Relaxed structures from a DFT study of the aqueous cleavage of the Si-N bond of Si(NHSiH3)2(NH2)-NH2 (a cluster model of silicon nitride) by two HF; 3 further explicit waters, its parts already together

They can include metastable forms and fragments. Learned potentials proposed many of the starting structures.

The reactants' complex (2 F, 20 H, 4 N, 3 O and 3 Si atoms, singlet), relaxed in B3LYP-D4 in a continuum of water:
32
pbc="F F F"
N -1.501 0.512 -2.466
Si -0.48 -0.276 -1.376
N 0.224 -1.666 -2.06
Si 0.307 -3.234 -1.315
N -1.221 -0.604 0.113
Si -2.901 -0.916 0.408
N 0.905 0.844 -0.923
F 0.198 -0.424 2.648
F -0.69 1.669 2.943
O 0.171 3.004 0.783
O 2.411 -0.209 1.24
O 2.928 2.586 1.378
H -1.908 1.426 -2.28
H -1.524 0.273 -3.454
H 0.66 -1.588 -2.98
H -1.041 -3.809 -1.076
H 1.01 -3.185 -0.008
H 1.056 -4.118 -2.24
H -0.638 -0.597 0.962
H -3.013 -1.652 1.69
H -3.71 0.327 0.51
H -3.471 -1.736 -0.69
H 1.469 1.121 -1.736
H 1.554 0.393 -0.239
H -0.269 0.674 2.819
H -0.231 2.586 1.581
H 0.576 1.716 -0.456
H -0.329 3.817 0.62
H 1.633 -0.378 1.829
H 2.933 -1.024 1.232
H 2.878 1.609 1.371
H 2.011 2.862 1.169

The products' complex (2 F, 20 H, 4 N, 3 O and 3 Si atoms, singlet), relaxed in B3LYP-D4 in a continuum of water:
32
pbc="F F F"
N -1.169 1.036 0.847
Si 0.591 0.348 0.288
N -0.158 -0.62 -0.934
Si 0.617 -1.752 -1.977
N 1.197 1.949 0
Si 0.543 3.544 0.06
N -1.036 -2.602 1.785
F 2.153 -0.347 -0.12
F -3.003 -1.014 1.298
O 0.703 -0.293 1.852
O -3.278 -0.816 -1.28
O 4.197 0.539 -1.73
H -1.116 1.629 1.681
H -3.235 -0.892 -0.287
H 4.774 1.042 -1.138
H 1.646 -1.146 -2.862
H -0.44 -2.331 -2.85
H 1.266 -2.88 -1.256
H -1.923 -2.03 1.582
H 0.093 3.924 1.427
H 1.598 4.489 -0.379
H -0.645 3.702 -0.824
H -0.813 -3.214 0.994
H -0.267 -1.918 1.92
H -1.648 1.581 0.123
H -1.151 -3.173 2.628
H 1.578 -0.656 2.051
H -1.83 0.265 1.087
H 2.167 1.945 -0.317
H -1.17 -0.556 -1.071
H 3.475 0.217 -1.154
H -3.717 0.031 -1.447

An intermediate (2 F, 20 H, 4 N, 3 O and 3 Si atoms, singlet), relaxed in B3LYP-D4 in a continuum of water:
32
pbc="F F F"
N -0.071 1.014 0.901
Si -0.93 -0.284 -0.117
N -1.637 -1.571 0.78
Si -3.252 -1.632 1.405
N -0.915 -0.038 -1.821
Si -2.072 0.86 -2.745
N 0.784 -1.218 -0.211
F -2.377 0.645 0.02
F 2.789 0.305 -1.263
O 1.895 -0.313 2.524
O 1.531 2.519 -0.927
O 4.037 0.335 0.981
H 0.607 0.621 1.588
H 0.474 1.659 0.281
H -1.081 -2.406 0.957
H -4.292 -1.536 0.35
H -3.526 -0.574 2.41
H -3.398 -2.951 2.076
H -0.15 -0.432 -2.366
H -2.138 2.294 -2.363
H -1.633 0.784 -4.164
H -3.447 0.305 -2.661
H 1.549 -0.652 -0.654
H 0.701 -2.08 -0.76
H -0.739 1.592 1.419
H 1.13 -1.497 0.713
H 2.733 -0.086 2.041
H 2.035 -0.023 3.437
H 2.048 1.685 -1.134
H 1.006 2.697 -1.722
H 4.738 -0.333 0.949
H 3.601 0.31 0.076

An intermediate (2 F, 20 H, 4 N, 3 O and 3 Si atoms, singlet), relaxed in B3LYP-D4 in a continuum of water:
32
pbc="F F F"
N 2.088 -0.491 0.253
Si 0.787 0.521 -0.361
N 0.979 1.433 -1.827
Si 1.591 3.041 -1.96
N -0.767 0.541 0.464
Si -1.308 1.879 1.434
N 0.157 -1.072 -1.411
F 1.333 1.854 0.596
F -2.316 -3.081 0.647
O -1.027 -1.72 2.106
O 1.566 -2.287 2.301
O -2.88 -1.071 -1.149
H 2.475 -1.179 -0.393
H 2.866 0.038 0.646
H 0.732 0.997 -2.713
H 1.613 3.38 -3.409
H 2.977 3.19 -1.441
H 0.754 4.059 -1.273
H -1.537 0.109 -0.061
H -2.741 1.625 1.744
H -0.57 1.958 2.717
H -1.226 3.202 0.764
H 0.815 -1.345 -2.148
H 0.039 -1.891 -0.807
H -0.753 -0.92 -1.86
H -2.783 -1.826 -0.531
H -0.097 -2.062 2.239
H -1.72 -2.502 1.31
H 1.766 -1.634 1.562
H 1.849 -3.149 1.96
H -0.894 -0.878 1.586
H -3.769 -0.723 -0.984
